When a 2D sheet of TaWS4 (space group Cm) (1-layer slab) is calculated with optB88-vdW, the energy of cleavage is 0.48 J m⁻².

When a 2D sheet of NbMoS4 (space group C2/m) (1-layer slab) is calculated with PBE+D3(BJ), the energy of cleavage is 0.56 J m⁻².

We ran PBE+D3(BJ) on a 2D sheet of NbWSe4 (space group C2/m) (1-layer slab) and found that its energy of cleavage is 0.61 J m⁻².

When a sheet of InGaSeTe (space group R3m) (3 layers) is calculated with PBE+D3(BJ), the energy of cleavage is 0.34 J m⁻².

We ran PET-OMat-S+D3(BJ) (machine-learned potential) on a 2D sheet of Cu2Bi2Al2S3Cl8 (space group P6_3/m) (1-layer slab) and found that its energy of cleavage is 0.24 J m⁻².

When a sheet of InGaSe2 (space group R3m) (3 layers) is calculated with PET-MAD-S 1.6+D3(BJ) (machine-learned potential), the energy of cleavage is 0.30 J m⁻².

We ran SevenNet-l3i5+D3(BJ) (machine-learned potential) on a 2D sheet of CuHFCl (space group R3m) (4 monolayers) and found that its energy of cleavage is 0.59 J m⁻².

We ran PBE+D3(BJ) on a 2D sheet of ScSbSeTe2 (space group Cm) (2 monolayers) and found that its energy of cleavage is 0.44 J m⁻².

When a 2D sheet of Ga6SeS5 (space group Cm) (1-layer slab) is calculated with PBE+D3(BJ), the energy of cleavage is 0.29 J m⁻².

When a 2D sheet of ordered Mg0.5Zn0.5Cl2 (space group C2/m) (1-layer slab) is calculated with PBE+D3(BJ), the energy of cleavage is 0.20 J m⁻².

When a 2D sheet of SnZnTe2 (space group R3m) (3 monolayers) is calculated with MACE-MPA-0+D3(BJ) (machine-learned potential), the energy of cleavage is 0.38 J m⁻².

When a sheet of CuPbO2 (space group P4mm) (1 layer) is calculated with rev-vdW-DF2, the energy of cleavage is 0.48 J m⁻².

We ran PBE+D3(BJ) on a 2D sheet of ordered W0.25Mo0.75S2 (space group Pm) (2 monolayers) and found that its energy of cleavage is 0.56 J m⁻².

We ran PET-MAD-S 1.6+D3(BJ) (machine-learned potential) on a 2D sheet of SnSSe (space group P3m1) (1-layer slab) and found that its energy of cleavage is 0.30 J m⁻².

We ran PBE+D3(BJ) on a 2D sheet of niobium(IV) sulfide (NbS2) (space group R-3m) (2 monolayers) and found that its energy of cleavage is 0.55 J m⁻².

When a 2D sheet of Ta2PdS6 (space group C2/m) (1-layer slab) is calculated with PBE+D3(BJ), the energy of cleavage is 0.51 J m⁻².

We ran PBE+D3(BJ) on a sheet of MoReS4 (space group C2/m) (5 layers) and found that its energy of cleavage is 0.61 J m⁻².

When a 2D sheet of BiSb3Se3Te3 (space group Pm) (2 monolayers) is calculated with PET-MAD-S 1.6+D3(BJ) (machine-learned potential), the energy of cleavage is 0.34 J m⁻².

We ran PBE+D3(BJ) on a 2D sheet of 3R-molybdenum(IV) selenide (3 monolayers) and found that its energy of cleavage is 0.57 J m⁻².

We ran MACE-MPA-0+D3(BJ) (machine-learned potential) on a 2D sheet of LuScO2Br2 (space group P4mm) (1-layer slab) and found that its energy of cleavage is 0.36 J m⁻².

When a 2D sheet of ordered SnS1.4Se0.6 (space group Cm) (1-layer slab) is calculated with PET-OMAD-S+D3(BJ) (machine-learned potential), the energy of cleavage is 0.52 J m⁻².

We ran PET-OMat-S+D3(BJ) (machine-learned potential) on a 2D sheet of ordered W0.5Mo0.5S2 (space group Pmmn) (2 monolayers) and found that its energy of cleavage is 0.52 J m⁻².

We ran rev-vdW-DF2 on a 2D sheet of AlPN2 (space group C2/m) (1-layer slab) and found that its energy of cleavage is 0.27 J m⁻².

We ran PBE+D3(BJ) on a 2D sheet of Hf2ZrSe6 (space group R-3) (2 monolayers) and found that its energy of cleavage is 0.45 J m⁻².

When a 2D sheet of ordered GaSe0.5S0.5 (space group P-3m1) (2 monolayers) is calculated with PBEsol+D3(BJ), the energy of cleavage is 0.50 J m⁻².

When a sheet of In2SeS (space group P-3m1) (3 layers) is calculated with PBE+D3(BJ), the energy of cleavage is 0.30 J m⁻².

We ran DFT (PBE) on a 2D sheet of carbon (C) (space group Fmmm) (1-layer slab) (remark: doubtful: it includes the strain energy of another functional's geometry) and found that its energy of cleavage is -0.06 J m⁻².

When a 2D sheet of rhombohedral tungsten(IV) sulfide (4 monolayers) is calculated with PBE+D3(BJ), the energy of cleavage is 0.59 J m⁻².

We ran PBE+D3(BJ) on a 2D sheet of skippenite (Bi2Se2Te) (space group R-3m) (2 monolayers) and found that its energy of cleavage is 0.43 J m⁻².

We ran PBE+D3(BJ) on a 2D sheet of titanium disulphide (TiS2) (space group P-3m1) (2 monolayers) and found that its energy of cleavage is 0.56 J m⁻².

We ran PBE+D3(BJ) on a 2D sheet of Bi3SbSe3Te3 (space group Pm) (2 monolayers) and found that its energy of cleavage is 0.41 J m⁻².

When a 2D sheet of InGa5Se6 (space group Cm) (2 monolayers) is calculated with PBE+D3(BJ), the energy of cleavage is 0.31 J m⁻².